Simulation summary

According to PET-OMat-S (machine-learned potential), tetragonal Lu2ScInN (P4/mmm, tetragonal) has an elastic constant C44 of 80.92 GPa, an isotropic Poisson ratio (VRH) of 0.194, an aggregate compressional wave velocity VP of 4.710 km/s, a transverse elastic wave velocity in the polycrystal of 2.903 km/s and a Debye characteristic temperature from elastic data of 353.1 K.

At the MACE-MPA-0 (machine-learned potential) level, rhombohedral CdH12TeO9 (R3, rhombohedral) (lattice fixed to that of MgH12TeO9) shows an elastic constant C44 of 8.16 GPa, an isotropic Poisson ratio (VRH) of 0.350, an aggregate compressional wave velocity VP of 4.454 km/s, a transverse elastic wave velocity in the polycrystal of 2.142 km/s and a Debye characteristic temperature from elastic data of 341.7 K.

At the MACE-MPA-0 (machine-learned potential) level, trigonal Nb3CoNi2Si3 (P3m1, trigonal) shows an elastic constant C44 of 69.89 GPa, an isotropic Poisson ratio (VRH) of 0.348, an aggregate compressional wave velocity VP of 6.035 km/s, a transverse elastic wave velocity in the polycrystal of 2.913 km/s and a Debye characteristic temperature from elastic data of 393.7 K.

According to DFT-PBEsol, cubic Co7Al (Fm-3m, cubic) has an elastic constant C44 of 140.8 GPa, a maximum site-projected spin moment of 1.409 Bohr magnetons, a magnetocrystalline anisotropy energy (MAE, easy axis positive) of 0.000 meV/atom, an E_MCA/V (easy axis positive) of 0.000 MJ/m³, an element-resolved orbital moment for the most magnetic element of 0.067 Bohr magnetons and an isotropic Poisson ratio (VRH) of 0.319.